Calculated properties

Crystal	Symmetry	Case	Functional	Remark	Result
diamond cubic Si	Fd-3m	Au on Si's site next to In on Si's site, net spin 1 μB at charge -1 and 0 μB at charge -2	DD-r²SCAN	such values missed their lab check	relaxation energy (charge -1, from the geometry of charge -2) 0.13 eV; Huang Rhys factor (charge -1, from the geometry of charge -2) 8.8; effective phonon energy (charge -1, along the -1/-2 configuration coordinate) 14 meV; relaxation energy (charge -2, from the geometry of charge -1) 0.12 eV; Huang Rhys factor (charge -2, from the geometry of charge -1) 8.8; effective phonon energy (charge -2, along the -1/-2 configuration coordinate) 14 meV
α-quartz SiO<sub>2</sub>	P3<sub>2</sub>21, trigonal	K in an interstitial position (K<sub>i</sub>), net spin 0 μB at charge +1 and 1 μB at charge 0	HISS	one charge is never the lowest (negative U); from an extrapolated curve; such values missed their lab check	relaxation energy (charge 0, from the geometry of charge +1) 3.87 eV
ordered Hf<sub>0.5</sub>Zr<sub>0.5</sub>O<sub>2</sub>	Pc, monoclinic	Co replacing Hf (Co<sub>Hf</sub>), net spin 2 μB at charge +1 and 3 μB at charge 0, in a metastable form at charge 0	HISS	the same atoms are lower as another defect; a lower electronic state was found; such values missed their lab check	relaxation energy (charge +1, from the geometry of charge 0) 1.18 eV; Huang Rhys factor (charge +1, from the geometry of charge 0) 27; effective phonon energy (charge +1, along the +1/0 configuration coordinate) 39 meV; relaxation energy (charge 0, from the geometry of charge +1) 1.37 eV; Huang Rhys factor (charge 0, from the geometry of charge +1) 38; effective phonon energy (charge 0, along the +1/0 configuration coordinate) 32 meV
N2 O1 Si2	Cmc2<sub>1</sub>, orthorhombic	H in an interstitial position (H<sub>i</sub>), net spin 0 μB at charge +1 and 1 μB at charge 0	HISS	a lower electronic state was found; one charge is never the lowest (negative U); such values missed their lab check	relaxation energy (charge +1, from the geometry of charge 0) 5.43 eV
monoclinic HfO2	P21/c	Mo on Hf's site, net spin 2 μB at charge -2 and 1 μB at charge -3	HSE06	one charge is never the lowest (negative U); such values missed their lab check	relaxation energy (charge -2, from the geometry of charge -3) 1.37 eV; Huang Rhys factor (charge -2, from the geometry of charge -3) 50; effective phonon energy (charge -2, along the -2/-3 configuration coordinate) 23 meV; effective phonon energy (charge -3, along the -2/-3 configuration coordinate) 26 meV
baddeleyite (ZrO<sub>2</sub>)	-	Os replacing Zr (Os<sub>Zr</sub>), net spin 1 μB at charge -3 and 0 μB at charge -4, in a metastable form at charge -3	DD-r²SCAN	one charge is never the lowest (negative U); such values missed their lab check	relaxation energy (charge -3, from the geometry of charge -4) 0.93 eV; Huang Rhys factor (charge -3, from the geometry of charge -4) 21; effective phonon energy (charge -3, along the -3/-4 configuration coordinate) 36 meV; relaxation energy (charge -4, from the geometry of charge -3) 0.92 eV; Huang Rhys factor (charge -4, from the geometry of charge -3) 20; effective phonon energy (charge -4, along the -3/-4 configuration coordinate) 38 meV
Ga1 In1 O4 Zn1	P2/m, monoclinic	Co replacing Ga (Co<sub>Ga</sub>), with its cations ordered, net spin 4 μB at charge 0 and 3 μB at charge -1	HSE06	such values missed their lab check	relaxation energy (charge 0, from the geometry of charge -1) 1.03 eV; Huang Rhys factor (charge 0, from the geometry of charge -1) 25; effective phonon energy (charge 0, along the 0/-1 configuration coordinate) 36 meV; relaxation energy (charge -1, from the geometry of charge 0) 1.04 eV; Huang Rhys factor (charge -1, from the geometry of charge 0) 27; effective phonon energy (charge -1, along the 0/-1 configuration coordinate) 34 meV
alpha-Al2O3	R-3c	vacancy of O, net spin 1 μB at charge -1 and 0 μB at charge -2	HISS	one charge is never the lowest (negative U); such values missed their lab check	relaxation energy (charge -1, from the geometry of charge -2) 1.60 eV; Huang Rhys factor (charge -1, from the geometry of charge -2) 29; effective phonon energy (charge -1, along the -1/-2 configuration coordinate) 48 meV; relaxation energy (charge -2, from the geometry of charge -1) 1.54 eV; Huang Rhys factor (charge -2, from the geometry of charge -1) 28; effective phonon energy (charge -2, along the -1/-2 configuration coordinate) 47 meV
α-GaN	-	B–vacancy complex (B<sub>Ga</sub>–Va<sub>Ga</sub>), net spin 1 μB at charge +2 and 0 μB at charge +1, in a metastable form at charge +1	HSE06	the same atoms are lower as another defect; the spin is unsure; may be a broken-symmetry spin state; such values missed their lab check	relaxation energy (charge +2, from the geometry of charge +1) 0.65 eV; Huang Rhys factor (charge +2, from the geometry of charge +1) 17; effective phonon energy (charge +2, along the +2/+1 configuration coordinate) 33 meV; relaxation energy (charge +1, from the geometry of charge +2) 0.62 eV; Huang Rhys factor (charge +1, from the geometry of charge +2) 16; effective phonon energy (charge +1, along the +2/+1 configuration coordinate) 33 meV
beta-Si<sub>3</sub>N<sub>4</sub>	-	Re replacing Si (Re<sub>Si</sub>), net spin 1 μB at charge -2 and 0 μB at charge -3	HSE06	one charge is never the lowest (negative U); such values missed their lab check	relaxation energy (charge -2, from the geometry of charge -3) 0.98 eV; Huang Rhys factor (charge -2, from the geometry of charge -3) 27; effective phonon energy (charge -2, along the -2/-3 configuration coordinate) 31 meV; relaxation energy (charge -3, from the geometry of charge -2) 0.83 eV; Huang Rhys factor (charge -3, from the geometry of charge -2) 23; effective phonon energy (charge -3, along the -2/-3 configuration coordinate) 30 meV
beta-Ga<sub>2</sub>O<sub>3</sub>	C2/m, monoclinic	N replacing O (N<sub>O</sub>), on the O site with 3 Ga neighbours at a mean 1.87 Å, net spin 0 μB at charge +1 and 1 μB at charge 0	HISS	a lower electronic state was found; from an extrapolated curve; such values missed their lab check	relaxation energy (charge 0, from the geometry of charge +1) 4.78 eV
4H-SiC	-	Ti–vacancy complex (Ti<sub>Si</sub>–Va<sub>C</sub>), on the hexagonal site of C and the quasi-cubic site of Si, net spin 0 μB at charge +2 and 1 μB at charge +1	r2SCAN	such values missed their lab check	relaxation energy (charge +2, from the geometry of charge +1) 0.41 eV; Huang Rhys factor (charge +2, from the geometry of charge +1) 8.8; effective phonon energy (charge +2, along the +2/+1 configuration coordinate) 40 meV; relaxation energy (charge +1, from the geometry of charge +2) 0.41 eV; Huang Rhys factor (charge +1, from the geometry of charge +2) 8.7; effective phonon energy (charge +1, along the +2/+1 configuration coordinate) 40 meV
Hf1 O4 Si1	I4<sub>1</sub>/amd, tetragonal	vacant Hf site (Va<sub>Hf</sub>), net spin 1 μB at charge -1 and 0 μB at charge -2	r2SCAN	one charge is never the lowest (negative U); from an extrapolated curve; such values missed their lab check	relaxation energy (charge -1, from the geometry of charge -2) 0.59 eV; Huang Rhys factor (charge -1, from the geometry of charge -2) 13
α-Ge	-	Mn in an interstitial position (Mn<sub>i</sub>), net spin 5 μB at charge +2 and 4 μB at charge +1	DD-r²SCAN	such values missed their lab check	relaxation energy (charge +2, from the geometry of charge +1) 0.07 eV; Huang Rhys factor (charge +2, from the geometry of charge +1) 5.1; effective phonon energy (charge +2, along the +2/+1 configuration coordinate) 15 meV; relaxation energy (charge +1, from the geometry of charge +2) 0.07 eV; Huang Rhys factor (charge +1, from the geometry of charge +2) 4.7; effective phonon energy (charge +1, along the +2/+1 configuration coordinate) 14 meV
wurtzite AlN	P6<sub>3</sub>mc, hexagonal	Si replacing N (Si<sub>N</sub>), net spin 1 μB at charge +4 and 2 μB at charge +3	HISS	it has rearranged away from the named sites; one charge is never the lowest (negative U); an unsure charge correction; such values missed their lab check	relaxation energy (charge +4, from the geometry of charge +3) 1.45 eV; relaxation energy (charge +3, from the geometry of charge +4) 2.17 eV
zinc-blende Si<sub>0.5</sub>Ge<sub>0.5</sub>	-	B in an interstitial position (B<sub>i</sub>), an ordered alloy, net spin 1 μB at charge 0 and 0 μB at charge -1, in a metastable form at charge 0	HISS	one charge is never the lowest (negative U); such values missed their lab check	relaxation energy (charge 0, from the geometry of charge -1) 0.30 eV; Huang Rhys factor (charge 0, from the geometry of charge -1) 24; effective phonon energy (charge 0, along the 0/-1 configuration coordinate) 12 meV; relaxation energy (charge -1, from the geometry of charge 0) 0.36 eV; Huang Rhys factor (charge -1, from the geometry of charge 0) 26; effective phonon energy (charge -1, along the 0/-1 configuration coordinate) 14 meV
C	Fd-3m, cubic	single vacancy (Va<sub>C</sub>), net spin 1 μB at charge +1 and 0 μB at charge 0	HISS	the spin is unsure; may be a broken-symmetry spin state; such values missed their lab check	relaxation energy (charge +1, from the geometry of charge 0) 0.12 eV; Huang Rhys factor (charge +1, from the geometry of charge 0) 1.1; effective phonon energy (charge +1, along the +1/0 configuration coordinate) 105 meV; relaxation energy (charge 0, from the geometry of charge +1) 0.11 eV; Huang Rhys factor (charge 0, from the geometry of charge +1) 1.1; effective phonon energy (charge 0, along the +1/0 configuration coordinate) 107 meV